First-principles data

Ag2HgSnSe4 (space group I-42m) by DFT-HSE06 -> harmonic mean of the directional hole effective masses 0.150 m_0
Ba2TiPtO6 (space group Fm-3m) by mBJ (remark: doubtful) -> harmonic mean of the directional hole effective masses 2.367 m_0
In2GaAlSb4 (space group P-4m2) by r²SCAN+rVV10 -> harmonic mean of the directional hole effective masses 0.073 m_0
InGaSe3 (space group Cc) by MGGAC -> harmonic mean of the directional hole effective masses 0.528 m_0